Relaxed structures from a DFT study of these cases:
- a 2-atom Mn cluster on Ru(0001), with a full layer of H in fcc hollows
- a single Mn adatom on Ru(0001), with a full layer of H in fcc hollows
- a 3-atom Mn cluster on Ru(0001), with a full layer of H in fcc hollows
- a 4-atom Mn cluster on Ru(0001), with a full layer of H in fcc hollows
- a 5-atom Mn cluster on Ru(0001), with a full layer of H in fcc hollows
- a 6-atom Mn cluster on Ru(0001), with a full layer of H in fcc hollows

They can include metastable forms and reference structures, such as a clean host or a free molecule. Learned potentials proposed many of the starting structures, and made any amorphous part.

A slab (H16Mn4Ru64, net moment 0.5 μB), relaxed in r2SCAN+rVV10 with the first 32 atoms held:
84
Lattice="10.788 0 0 -5.394 9.3427 0 0 0 25.9" pbc="T T F"
Ru -0.002 1.559 2
Ru 2.695 1.559 2
Ru 5.392 1.559 2
Ru 8.089 1.559 2
Ru -1.35 3.894 2
Ru 1.347 3.894 2
Ru 4.044 3.894 2
Ru 6.741 3.894 2
Ru -2.699 6.23 2
Ru -0.002 6.23 2
Ru 2.695 6.23 2
Ru 5.392 6.23 2
Ru -4.047 8.566 2
Ru -1.35 8.566 2
Ru 1.347 8.566 2
Ru 4.044 8.566 2
Ru 1.347 0.78 4.126
Ru 4.044 0.78 4.126
Ru 6.741 0.78 4.126
Ru 9.438 0.78 4.126
Ru -0.002 3.116 4.126
Ru 2.695 3.116 4.126
Ru 5.392 3.116 4.126
Ru 8.089 3.116 4.126
Ru -1.35 5.452 4.126
Ru 1.347 5.452 4.126
Ru 4.044 5.452 4.126
Ru 6.741 5.452 4.126
Ru -2.699 7.787 4.126
Ru -0.002 7.787 4.126
Ru 2.695 7.787 4.126
Ru 5.392 7.787 4.126
Ru 0.001 1.558 6.232
Ru 2.697 1.559 6.234
Ru 5.396 1.557 6.228
Ru 8.094 1.558 6.237
Ru -1.348 3.894 6.237
Ru 1.349 3.893 6.233
Ru 4.045 3.894 6.234
Ru 6.744 3.89 6.219
Ru -2.695 6.228 6.234
Ru 0 6.229 6.237
Ru 2.698 6.228 6.232
Ru 5.394 6.23 6.241
Ru -4.046 8.564 6.241
Ru -1.344 8.565 6.219
Ru 1.35 8.562 6.237
Ru 4.044 8.566 6.225
Ru 4.077 0.792 8.323
Ru 6.745 0.778 8.335
Ru 9.425 0.788 8.332
Ru 0.01 3.119 8.335
Ru 2.693 3.117 8.335
Ru 5.398 3.081 8.323
Ru 8.093 3.089 8.331
Ru 1.35 5.44 8.335
Ru 0.024 7.797 8.331
Ru 2.682 7.795 8.332
Ru 1.35 0.81 8.371
Ru -1.326 5.438 8.38
Ru 4.019 5.433 8.371
Ru 6.744 5.405 8.359
Ru -2.657 7.808 8.359
Ru 5.364 7.803 8.381
H 6.722 7.02 9.32
H 5.406 0.001 9.384
H 8.087 0.003 9.379
H -0.006 0.065 9.424
H 2.748 0.076 9.385
H 1.352 2.322 9.402
H 4.063 2.326 9.373
H 6.749 2.326 9.384
H 9.432 2.332 9.374
H -2.652 4.63 9.425
H 5.354 4.59 9.385
H -0.009 4.677 9.401
H 2.711 4.676 9.403
H -1.289 6.988 9.425
H 1.349 7.017 9.374
H 3.988 6.983 9.423
Mn 5.355 6.103 10.577
Mn -2.733 6.25 10.585
Mn -3.955 8.661 10.577
Mn 6.186 7.329 12.677

A slab (H16Mn4Ru64, net moment 0.2 μB), relaxed in r2SCAN+rVV10 with the first 32 atoms held:
84
Lattice="10.788 0 0 -5.394 9.3427 0 0 0 25.9" pbc="T T F"
Ru -0.002 1.559 2
Ru 2.695 1.559 2
Ru 5.392 1.559 2
Ru 8.089 1.559 2
Ru -1.35 3.894 2
Ru 1.347 3.894 2
Ru 4.044 3.894 2
Ru 6.741 3.894 2
Ru -2.699 6.23 2
Ru -0.002 6.23 2
Ru 2.695 6.23 2
Ru 5.392 6.23 2
Ru -4.047 8.566 2
Ru -1.35 8.566 2
Ru 1.347 8.566 2
Ru 4.044 8.566 2
Ru 1.347 0.78 4.126
Ru 4.044 0.78 4.126
Ru 6.741 0.78 4.126
Ru 9.438 0.78 4.126
Ru -0.002 3.116 4.126
Ru 2.695 3.116 4.126
Ru 5.392 3.116 4.126
Ru 8.089 3.116 4.126
Ru -1.35 5.452 4.126
Ru 1.347 5.452 4.126
Ru 4.044 5.452 4.126
Ru 6.741 5.452 4.126
Ru -2.699 7.787 4.126
Ru -0.002 7.787 4.126
Ru 2.695 7.787 4.126
Ru 5.392 7.787 4.126
Ru -0.001 1.559 6.212
Ru 2.7 1.561 6.232
Ru 5.387 1.562 6.204
Ru 8.093 1.564 6.226
Ru -1.351 3.892 6.229
Ru 1.346 3.895 6.238
Ru 4.044 3.889 6.232
Ru 6.742 3.894 6.236
Ru -2.698 6.23 6.231
Ru 0 6.232 6.23
Ru 2.695 6.229 6.212
Ru 5.39 6.23 6.23
Ru -4.049 8.568 6.23
Ru -1.349 8.566 6.236
Ru 1.344 8.56 6.226
Ru 4.047 8.564 6.231
Ru 1.353 0.792 8.331
Ru 6.726 0.789 8.29
Ru 0.018 3.123 8.332
Ru 2.673 3.129 8.336
Ru 1.35 5.431 8.332
Ru 4.037 5.44 8.332
Ru -1.359 5.457 8.333
Ru 6.748 5.474 8.331
Ru -2.715 7.77 8.331
Ru 4.04 0.771 8.386
Ru 9.474 0.81 8.37
Ru 5.398 3.124 8.386
Ru 8.078 3.139 8.412
Ru 2.688 7.741 8.371
Ru -0.028 7.785 8.412
Ru 5.413 7.776 8.396
H 8.07 0.013 9.283
H 2.678 0.043 9.373
H 1.349 2.337 9.39
H -1.331 2.401 9.434
H 4.015 2.354 9.425
H -2.665 4.681 9.393
H 0.004 4.67 9.368
H 2.697 4.672 9.39
H 5.348 4.667 9.373
H -1.34 6.976 9.393
H 1.301 6.96 9.434
H 4.115 6.955 9.431
H 6.72 7.02 9.416
H -5.314 9.31 9.431
H 6.751 2.909 9.654
H -0.491 9.05 9.654
Mn 5.441 1.531 10.506
Mn 8.058 1.611 10.587
Mn 1.287 8.567 10.586
Mn 4.004 8.589 10.572

A slab (H16Mn4Ru64, net moment 1.2 μB), relaxed in r2SCAN+rVV10 with the first 32 atoms held:
84
Lattice="10.788 0 0 -5.394 9.3427 0 0 0 25.9" pbc="T T F"
Ru -0.002 1.559 2
Ru 2.695 1.559 2
Ru 5.392 1.559 2
Ru 8.089 1.559 2
Ru -1.35 3.894 2
Ru 1.347 3.894 2
Ru 4.044 3.894 2
Ru 6.741 3.894 2
Ru -2.699 6.23 2
Ru -0.002 6.23 2
Ru 2.695 6.23 2
Ru 5.392 6.23 2
Ru -4.047 8.566 2
Ru -1.35 8.566 2
Ru 1.347 8.566 2
Ru 4.044 8.566 2
Ru 1.347 0.78 4.126
Ru 4.044 0.78 4.126
Ru 6.741 0.78 4.126
Ru 9.438 0.78 4.126
Ru -0.002 3.116 4.126
Ru 2.695 3.116 4.126
Ru 5.392 3.116 4.126
Ru 8.089 3.116 4.126
Ru -1.35 5.452 4.126
Ru 1.347 5.452 4.126
Ru 4.044 5.452 4.126
Ru 6.741 5.452 4.126
Ru -2.699 7.787 4.126
Ru -0.002 7.787 4.126
Ru 2.695 7.787 4.126
Ru 5.392 7.787 4.126
Ru -0.003 1.558 6.234
Ru 2.695 1.557 6.227
Ru 5.394 1.558 6.237
Ru 8.09 1.556 6.226
Ru -1.354 3.893 6.232
Ru 1.348 3.894 6.234
Ru 4.045 3.896 6.227
Ru 6.738 3.899 6.228
Ru -2.7 6.231 6.229
Ru -0.002 6.234 6.232
Ru 2.695 6.231 6.234
Ru 5.393 6.225 6.216
Ru -4.043 8.568 6.216
Ru -1.355 8.566 6.228
Ru 1.35 8.567 6.227
Ru 4.039 8.569 6.221
Ru 4.064 0.792 8.333
Ru 6.726 0.789 8.336
Ru -0.005 3.139 8.336
Ru 2.691 3.118 8.334
Ru 5.392 3.092 8.333
Ru 8.094 3.119 8.336
Ru -1.337 5.444 8.337
Ru 1.325 5.443 8.336
Ru -0.002 7.782 8.336
Ru 5.4 7.783 8.292
Ru 1.345 0.804 8.381
Ru 9.44 0.796 8.39
Ru 4.023 5.441 8.382
Ru 6.749 5.445 8.39
Ru -2.689 7.783 8.39
Ru 2.682 7.778 8.391
H 2.757 0.015 9.426
H 5.394 0.003 9.378
H 8.06 0.017 9.436
H 4.046 2.336 9.38
H 6.741 2.336 9.378
H 9.402 2.345 9.385
H 1.377 2.353 9.381
H 2.697 4.639 9.381
H 5.411 4.613 9.426
H 8.073 4.648 9.385
H -0.004 4.674 9.393
H -1.336 7.035 9.385
H 1.322 7.036 9.385
H -0.019 0.562 9.62
H 3.549 6.742 9.62
H -3.643 6.775 9.599
Mn 5.333 6.216 10.495
Mn 4.114 8.525 10.503
Mn -4.064 8.624 10.495
Mn 5.804 7.551 12.636

A slab (H16Mn4Ru64, net moment 8.4 μB), relaxed in r2SCAN+rVV10 with the first 32 atoms held:
84
Lattice="10.788 0 0 -5.394 9.3427 0 0 0 25.9" pbc="T T F"
Ru -0.002 1.559 2
Ru 2.695 1.559 2
Ru 5.392 1.559 2
Ru 8.089 1.559 2
Ru -1.35 3.894 2
Ru 1.347 3.894 2
Ru 4.044 3.894 2
Ru 6.741 3.894 2
Ru -2.699 6.23 2
Ru -0.002 6.23 2
Ru 2.695 6.23 2
Ru 5.392 6.23 2
Ru -4.047 8.566 2
Ru -1.35 8.566 2
Ru 1.347 8.566 2
Ru 4.044 8.566 2
Ru 1.347 0.78 4.126
Ru 4.044 0.78 4.126
Ru 6.741 0.78 4.126
Ru 9.438 0.78 4.126
Ru -0.002 3.116 4.126
Ru 2.695 3.116 4.126
Ru 5.392 3.116 4.126
Ru 8.089 3.116 4.126
Ru -1.35 5.452 4.126
Ru 1.347 5.452 4.126
Ru 4.044 5.452 4.126
Ru 6.741 5.452 4.126
Ru -2.699 7.787 4.126
Ru -0.002 7.787 4.126
Ru 2.695 7.787 4.126
Ru 5.392 7.787 4.126
Ru -0.004 1.558 6.234
Ru 2.693 1.562 6.217
Ru 5.394 1.562 6.228
Ru 8.088 1.559 6.229
Ru -1.349 3.893 6.233
Ru 1.348 3.896 6.23
Ru 4.042 3.894 6.24
Ru 6.742 3.893 6.222
Ru -2.701 6.231 6.236
Ru -0.006 6.231 6.222
Ru 2.697 6.228 6.237
Ru 5.388 6.232 6.222
Ru -4.047 8.565 6.232
Ru -1.349 8.561 6.216
Ru 1.348 8.567 6.229
Ru 4.039 8.565 6.23
Ru 1.354 0.754 8.333
Ru 4.01 0.77 8.328
Ru 9.43 0.78 8.34
Ru 8.101 3.12 8.335
Ru -1.377 5.463 8.332
Ru 6.762 5.465 8.33
Ru -2.7 7.784 8.335
Ru -0.032 7.769 8.323
Ru 5.416 7.801 8.332
Ru 6.745 0.785 8.381
Ru -0.021 3.11 8.385
Ru 2.709 3.09 8.359
Ru 5.391 3.13 8.369
Ru 4.057 5.442 8.394
Ru 1.324 5.458 8.356
Ru 2.698 7.809 8.392
H 2.723 0.038 9.406
H -1.33 2.345 9.403
H 1.342 2.264 9.414
H 6.778 2.325 9.418
H -0.087 4.657 9.424
H 5.426 4.702 9.426
H 8.081 4.679 9.385
H -4.045 7.014 9.383
H -1.348 7.005 9.396
H 1.303 7.105 9.423
H 4.091 7.068 9.419
H -5.383 9.341 9.377
H 0.002 9.293 9.401
H 2.673 9.337 9.421
Mn 5.222 1.554 10.449
Mn 4.006 3.846 10.514
Mn 1.366 3.869 10.454
Mn 2.686 6.24 10.456
H 2.548 4.772 11.545
H 4.629 2.647 11.707

A slab (H16Mn4Ru64, net moment 0.1 μB), relaxed in RPBE with the first 32 atoms held:
84
Lattice="10.788 0 0 -5.394 9.3427 0 0 0 25.9" pbc="T T F"
Ru -0.002 1.559 2
Ru 2.695 1.559 2
Ru 5.392 1.559 2
Ru 8.089 1.559 2
Ru -1.35 3.894 2
Ru 1.347 3.894 2
Ru 4.044 3.894 2
Ru 6.741 3.894 2
Ru -2.699 6.23 2
Ru -0.002 6.23 2
Ru 2.695 6.23 2
Ru 5.392 6.23 2
Ru -4.047 8.566 2
Ru -1.35 8.566 2
Ru 1.347 8.566 2
Ru 4.044 8.566 2
Ru 1.347 0.78 4.126
Ru 4.044 0.78 4.126
Ru 6.741 0.78 4.126
Ru 9.438 0.78 4.126
Ru -0.002 3.116 4.126
Ru 2.695 3.116 4.126
Ru 5.392 3.116 4.126
Ru 8.089 3.116 4.126
Ru -1.35 5.452 4.126
Ru 1.347 5.452 4.126
Ru 4.044 5.452 4.126
Ru 6.741 5.452 4.126
Ru -2.699 7.787 4.126
Ru -0.002 7.787 4.126
Ru 2.695 7.787 4.126
Ru 5.392 7.787 4.126
Ru -0.003 1.558 6.26
Ru 2.7 1.559 6.283
Ru 5.388 1.561 6.252
Ru 8.093 1.562 6.274
Ru -1.352 3.892 6.278
Ru 1.347 3.894 6.287
Ru 4.046 3.89 6.283
Ru 6.741 3.893 6.285
Ru -2.699 6.231 6.277
Ru -0.001 6.233 6.278
Ru 2.695 6.232 6.26
Ru 5.39 6.232 6.278
Ru -4.05 8.567 6.278
Ru -1.349 8.567 6.285
Ru 1.346 8.56 6.274
Ru 4.045 8.565 6.279
Ru 1.35 0.79 8.422
Ru 6.724 0.79 8.386
Ru 0.011 3.122 8.424
Ru 2.677 3.127 8.43
Ru 1.348 5.437 8.424
Ru 4.037 5.444 8.423
Ru -1.359 5.457 8.421
Ru 6.746 5.473 8.419
Ru -2.715 7.772 8.419
Ru 4.041 0.774 8.489
Ru 9.474 0.811 8.476
Ru 5.396 3.121 8.489
Ru 8.079 3.14 8.516
Ru 2.687 7.741 8.476
Ru -0.028 7.784 8.516
Ru 5.407 7.779 8.507
H 8.06 0.019 9.422
H 2.675 0.041 9.484
H 1.349 2.338 9.495
H -2.667 4.686 9.505
H 0.004 4.67 9.475
H 2.696 4.67 9.495
H 5.349 4.671 9.484
H -1.346 6.975 9.505
H 6.723 7.019 9.525
H -1.334 2.411 9.569
H 4.019 2.352 9.562
H 1.291 6.957 9.569
H 4.134 6.952 9.572
H -5.301 9.294 9.572
H 6.753 2.914 9.812
H -0.496 9.046 9.812
Mn 5.49 1.502 10.607
Mn 8.043 1.609 10.693
Mn 1.28 8.581 10.692
Mn 3.956 8.617 10.68

A slab (H16Mn4Ru64), relaxed in PBEsol with the first 32 atoms held:
84
Lattice="10.788 0 0 -5.394 9.3427 0 0 0 25.9" pbc="T T F"
Ru -0.002 1.559 2
Ru 2.695 1.559 2
Ru 5.392 1.559 2
Ru 8.089 1.559 2
Ru -1.35 3.894 2
Ru 1.347 3.894 2
Ru 4.044 3.894 2
Ru 6.741 3.894 2
Ru -2.699 6.23 2
Ru -0.002 6.23 2
Ru 2.695 6.23 2
Ru 5.392 6.23 2
Ru -4.047 8.566 2
Ru -1.35 8.566 2
Ru 1.347 8.566 2
Ru 4.044 8.566 2
Ru 1.347 0.78 4.126
Ru 4.044 0.78 4.126
Ru 6.741 0.78 4.126
Ru 9.438 0.78 4.126
Ru -0.002 3.116 4.126
Ru 2.695 3.116 4.126
Ru 5.392 3.116 4.126
Ru 8.089 3.116 4.126
Ru -1.35 5.452 4.126
Ru 1.347 5.452 4.126
Ru 4.044 5.452 4.126
Ru 6.741 5.452 4.126
Ru -2.699 7.787 4.126
Ru -0.002 7.787 4.126
Ru 2.695 7.787 4.126
Ru 5.392 7.787 4.126
Ru -0.002 1.56 6.212
Ru 2.701 1.561 6.229
Ru 5.383 1.564 6.2
Ru 8.097 1.563 6.218
Ru -1.351 3.894 6.224
Ru 1.349 3.893 6.227
Ru 4.045 3.889 6.229
Ru 6.739 3.894 6.23
Ru -2.7 6.231 6.222
Ru -0.001 6.231 6.224
Ru 2.694 6.229 6.212
Ru 5.39 6.232 6.225
Ru -4.05 8.567 6.224
Ru -1.351 8.567 6.23
Ru 1.347 8.556 6.218
Ru 4.047 8.564 6.226
Ru 1.353 0.791 8.324
Ru 6.718 0.793 8.276
Ru 0.016 3.123 8.323
Ru 2.679 3.125 8.329
Ru 1.349 5.432 8.323
Ru 4.037 5.441 8.324
Ru -1.359 5.457 8.319
Ru 6.747 5.474 8.32
Ru -2.715 7.771 8.32
Ru 4.043 0.772 8.376
Ru 9.487 0.819 8.366
Ru 5.399 3.121 8.376
Ru 8.082 3.147 8.384
Ru 2.686 7.725 8.366
Ru -0.032 7.778 8.385
Ru 5.406 7.779 8.39
H 8.062 0.018 9.239
H 2.679 0.031 9.359
H 1.351 2.338 9.377
H 4.032 2.344 9.437
H -1.334 2.422 9.435
H -2.677 4.685 9.379
H 0.003 4.67 9.356
H 2.697 4.669 9.377
H 5.359 4.672 9.36
H -1.35 6.984 9.379
H 1.281 6.952 9.435
H 4.134 6.951 9.449
H 6.727 7.016 9.397
H -5.302 9.295 9.449
H 6.733 2.91 9.692
H -0.502 9.065 9.693
Mn 5.554 1.465 10.38
Mn 8.011 1.573 10.424
Mn 1.295 8.626 10.424
Mn 3.903 8.647 10.437

A slab (H16Mn4Ru64, net moment 1.3 μB), relaxed in RPBE with the first 32 atoms held:
84
Lattice="10.788 0 0 -5.394 9.3427 0 0 0 25.9" pbc="T T F"
Ru -0.002 1.559 2
Ru 2.695 1.559 2
Ru 5.392 1.559 2
Ru 8.089 1.559 2
Ru -1.35 3.894 2
Ru 1.347 3.894 2
Ru 4.044 3.894 2
Ru 6.741 3.894 2
Ru -2.699 6.23 2
Ru -0.002 6.23 2
Ru 2.695 6.23 2
Ru 5.392 6.23 2
Ru -4.047 8.566 2
Ru -1.35 8.566 2
Ru 1.347 8.566 2
Ru 4.044 8.566 2
Ru 1.347 0.78 4.126
Ru 4.044 0.78 4.126
Ru 6.741 0.78 4.126
Ru 9.438 0.78 4.126
Ru -0.002 3.116 4.126
Ru 2.695 3.116 4.126
Ru 5.392 3.116 4.126
Ru 8.089 3.116 4.126
Ru -1.35 5.452 4.126
Ru 1.347 5.452 4.126
Ru 4.044 5.452 4.126
Ru 6.741 5.452 4.126
Ru -2.699 7.787 4.126
Ru -0.002 7.787 4.126
Ru 2.695 7.787 4.126
Ru 5.392 7.787 4.126
Ru -0.001 1.556 6.285
Ru 2.694 1.555 6.278
Ru 5.392 1.559 6.292
Ru 8.091 1.555 6.275
Ru -1.353 3.893 6.279
Ru 1.348 3.894 6.282
Ru 4.046 3.897 6.278
Ru 6.737 3.9 6.277
Ru -2.7 6.231 6.277
Ru -0.001 6.233 6.279
Ru 2.698 6.231 6.285
Ru 5.393 6.225 6.26
Ru -4.043 8.568 6.26
Ru -1.357 8.566 6.277
Ru 1.351 8.566 6.275
Ru 4.038 8.569 6.262
Ru 4.059 0.788 8.429
Ru 6.731 0.786 8.428
Ru -0.003 3.136 8.427
Ru 2.692 3.118 8.425
Ru 5.393 3.099 8.429
Ru 8.094 3.118 8.425
Ru -1.336 5.444 8.426
Ru 1.328 5.442 8.427
Ru -0.001 7.782 8.425
Ru 5.4 7.783 8.374
Ru 1.347 0.797 8.496
Ru 9.44 0.795 8.492
Ru 4.03 5.443 8.496
Ru 6.749 5.447 8.497
Ru -2.69 7.782 8.497
Ru 2.683 7.778 8.492
H 5.396 0.003 9.487
H 4.047 2.335 9.49
H 6.741 2.333 9.487
H 9.403 2.345 9.496
H 1.377 2.358 9.495
H 2.692 4.636 9.495
H 8.082 4.645 9.496
H -0.005 4.675 9.499
H -1.329 7.029 9.496
H 1.322 7.035 9.497
H 2.745 0.005 9.575
H 8.059 0.019 9.566
H 5.414 4.628 9.575
H -0.013 0.564 9.787
H 3.551 6.737 9.787
H -3.603 6.752 9.798
Mn 5.38 6.283 10.575
Mn 4.14 8.51 10.577
Mn -4.099 8.55 10.574
Mn 5.797 7.554 12.683

A slab (H16Mn4Ru64, net moment 1.5 μB), relaxed in PBEsol with the first 32 atoms held:
84
Lattice="10.788 0 0 -5.394 9.3427 0 0 0 25.9" pbc="T T F"
Ru -0.002 1.559 2
Ru 2.695 1.559 2
Ru 5.392 1.559 2
Ru 8.089 1.559 2
Ru -1.35 3.894 2
Ru 1.347 3.894 2
Ru 4.044 3.894 2
Ru 6.741 3.894 2
Ru -2.699 6.23 2
Ru -0.002 6.23 2
Ru 2.695 6.23 2
Ru 5.392 6.23 2
Ru -4.047 8.566 2
Ru -1.35 8.566 2
Ru 1.347 8.566 2
Ru 4.044 8.566 2
Ru 1.347 0.78 4.126
Ru 4.044 0.78 4.126
Ru 6.741 0.78 4.126
Ru 9.438 0.78 4.126
Ru -0.002 3.116 4.126
Ru 2.695 3.116 4.126
Ru 5.392 3.116 4.126
Ru 8.089 3.116 4.126
Ru -1.35 5.452 4.126
Ru 1.347 5.452 4.126
Ru 4.044 5.452 4.126
Ru 6.741 5.452 4.126
Ru -2.699 7.787 4.126
Ru -0.002 7.787 4.126
Ru 2.695 7.787 4.126
Ru 5.392 7.787 4.126
Ru -0.001 1.557 6.23
Ru 2.696 1.555 6.225
Ru 5.392 1.559 6.235
Ru 8.091 1.556 6.223
Ru -1.352 3.893 6.224
Ru 1.348 3.894 6.226
Ru 4.047 3.896 6.225
Ru 6.737 3.898 6.224
Ru -2.698 6.23 6.225
Ru -0.001 6.232 6.224
Ru 2.697 6.23 6.231
Ru 5.394 6.221 6.203
Ru -4.039 8.569 6.203
Ru -1.355 8.567 6.224
Ru 1.35 8.566 6.224
Ru 4.034 8.571 6.205
Ru 4.059 0.788 8.33
Ru 6.73 0.786 8.328
Ru -0.002 3.134 8.325
Ru 2.693 3.117 8.323
Ru 5.393 3.099 8.33
Ru 8.095 3.118 8.325
Ru -1.34 5.446 8.325
Ru 1.331 5.443 8.325
Ru 0 7.782 8.325
Ru 5.399 7.783 8.258
Ru 1.348 0.8 8.381
Ru 9.44 0.796 8.374
Ru 4.027 5.44 8.381
Ru 6.754 5.446 8.375
Ru -2.687 7.779 8.375
Ru 2.683 7.778 8.374
H 5.396 0 9.366
H 8.065 0.016 9.44
H 4.045 2.337 9.368
H 6.744 2.334 9.366
H 9.415 2.345 9.373
H 1.368 2.356 9.373
H 2.69 4.646 9.373
H -0.006 4.675 9.373
H 8.088 4.653 9.373
H -1.333 7.02 9.373
H 1.329 7.024 9.373
H 2.722 0.009 9.451
H 5.4 4.646 9.451
H 0.003 0.536 9.688
H 3.584 6.737 9.688
H -3.628 6.767 9.723
Mn 5.4 6.346 10.341
Mn -4.144 8.501 10.341
Mn 4.181 8.487 10.348
Mn 5.839 7.53 12.314

A slab (H16Mn5Ru64, net moment 4.8 μB), relaxed in r2SCAN+rVV10 with the first 32 atoms held:
85
Lattice="10.788 0 0 -5.394 9.3427 0 0 0 25.9" pbc="T T F"
Ru -0.002 1.559 2
Ru 2.695 1.559 2
Ru 5.392 1.559 2
Ru 8.089 1.559 2
Ru -1.35 3.894 2
Ru 1.347 3.894 2
Ru 4.044 3.894 2
Ru 6.741 3.894 2
Ru -2.699 6.23 2
Ru -0.002 6.23 2
Ru 2.695 6.23 2
Ru 5.392 6.23 2
Ru -4.047 8.566 2
Ru -1.35 8.566 2
Ru 1.347 8.566 2
Ru 4.044 8.566 2
Ru 1.347 0.78 4.126
Ru 4.044 0.78 4.126
Ru 6.741 0.78 4.126
Ru 9.438 0.78 4.126
Ru -0.002 3.116 4.126
Ru 2.695 3.116 4.126
Ru 5.392 3.116 4.126
Ru 8.089 3.116 4.126
Ru -1.35 5.452 4.126
Ru 1.347 5.452 4.126
Ru 4.044 5.452 4.126
Ru 6.741 5.452 4.126
Ru -2.699 7.787 4.126
Ru -0.002 7.787 4.126
Ru 2.695 7.787 4.126
Ru 5.392 7.787 4.126
Ru 8.093 1.549 6.231
Ru 0.003 1.556 6.234
Ru 2.695 1.561 6.236
Ru 5.392 1.559 6.234
Ru -1.339 3.896 6.231
Ru 1.353 3.893 6.221
Ru 4.05 3.891 6.239
Ru 6.736 3.897 6.22
Ru -2.699 6.23 6.235
Ru 0.002 6.228 6.229
Ru 2.701 6.227 6.236
Ru 5.399 6.226 6.239
Ru -4.05 8.565 6.237
Ru -1.349 8.565 6.234
Ru 1.351 8.564 6.229
Ru 4.048 8.561 6.221
Ru 4.031 0.762 8.327
Ru 2.71 3.125 8.333
Ru 8.081 3.121 8.306
Ru 1.379 5.465 8.323
Ru 4.033 5.458 8.333
Ru -2.689 7.808 8.327
Ru -0.005 7.789 8.327
Ru 2.7 7.752 8.323
Ru 5.392 7.769 8.333
Ru 9.435 0.726 8.377
Ru 1.364 0.77 8.395
Ru 6.711 0.762 8.366
Ru 0.044 3.145 8.377
Ru 5.398 3.103 8.396
Ru -1.349 5.486 8.367
Ru 6.755 5.454 8.396
H 9.415 2.351 9.296
H 2.681 0.01 9.409
H 1.417 2.31 9.439
H 4.033 2.37 9.376
H 0.059 4.748 9.398
H 2.703 4.672 9.389
H 5.381 4.679 9.443
H -1.315 7.029 9.381
H 1.357 7.003 9.37
H 4.048 7.003 9.389
H 6.708 7.002 9.377
H -5.337 9.298 9.439
H -0.001 9.304 9.381
H 2.661 9.254 9.398
H 6.259 2.046 9.636
H -2.687 5.235 9.636
Mn 7.996 1.465 10.496
Mn 6.849 3.832 10.533
Mn -1.315 4.021 10.495
Mn -0.079 1.603 10.59
Mn 8.757 2.73 12.501

A slab (H16Mn5Ru64, net moment 3.6 μB), relaxed in r2SCAN+rVV10 with the first 32 atoms held:
85
Lattice="10.788 0 0 -5.394 9.3427 0 0 0 25.9" pbc="T T F"
Ru -0.002 1.559 2
Ru 2.695 1.559 2
Ru 5.392 1.559 2
Ru 8.089 1.559 2
Ru -1.35 3.894 2
Ru 1.347 3.894 2
Ru 4.044 3.894 2
Ru 6.741 3.894 2
Ru -2.699 6.23 2
Ru -0.002 6.23 2
Ru 2.695 6.23 2
Ru 5.392 6.23 2
Ru -4.047 8.566 2
Ru -1.35 8.566 2
Ru 1.347 8.566 2
Ru 4.044 8.566 2
Ru 1.347 0.78 4.126
Ru 4.044 0.78 4.126
Ru 6.741 0.78 4.126
Ru 9.438 0.78 4.126
Ru -0.002 3.116 4.126
Ru 2.695 3.116 4.126
Ru 5.392 3.116 4.126
Ru 8.089 3.116 4.126
Ru -1.35 5.452 4.126
Ru 1.347 5.452 4.126
Ru 4.044 5.452 4.126
Ru 6.741 5.452 4.126
Ru -2.699 7.787 4.126
Ru -0.002 7.787 4.126
Ru 2.695 7.787 4.126
Ru 5.392 7.787 4.126
Ru -0.001 1.558 6.232
Ru 2.699 1.556 6.237
Ru 5.39 1.563 6.237
Ru 8.088 1.553 6.228
Ru -1.351 3.894 6.234
Ru 1.349 3.893 6.232
Ru 4.044 3.887 6.21
Ru 6.738 3.898 6.235
Ru -2.702 6.232 6.233
Ru 0.002 6.234 6.228
Ru 2.687 6.229 6.229
Ru 5.402 6.222 6.22
Ru -4.042 8.568 6.204
Ru -1.356 8.566 6.236
Ru 1.347 8.566 6.211
Ru 4.04 8.573 6.232
Ru 4.075 0.763 8.33
Ru 6.728 0.779 8.331
Ru -0.027 3.129 8.324
Ru 8.112 3.107 8.326
Ru -1.337 5.434 8.325
Ru 4.053 5.444 8.302
Ru -0.006 7.799 8.33
Ru 5.419 7.782 8.298
Ru 1.333 0.786 8.384
Ru 9.451 0.79 8.419
Ru 2.691 3.128 8.384
Ru 5.404 3.115 8.385
Ru 1.333 5.43 8.409
Ru 6.752 5.44 8.439
Ru -2.69 7.778 8.382
Ru 2.656 7.811 8.379
H 4.031 7.006 9.296
H 2.739 0.03 9.42
H 8.083 0.07 9.442
H 1.417 2.295 9.384
H 4.045 2.299 9.425
H 6.729 2.311 9.371
H 9.4 2.335 9.398
H -2.669 4.656 9.375
H -0.023 4.702 9.399
H -1.338 7.033 9.371
H 1.269 6.985 9.433
H 0.004 9.341 9.401
H -3.597 6.732 9.631
H -0.059 0.597 9.679
H 2.175 4.364 9.654
H 5.888 4.402 9.662
Mn 4.043 3.925 10.52
Mn -4.107 8.62 10.48
Mn 2.655 6.152 10.57
Mn 5.386 6.172 10.578
Mn 4.072 8.532 10.572
